Computed values

According to TM, LaCaS₂ in P4/mmm, #123 has a cell volume per atom of 24.1 Å³ per atom.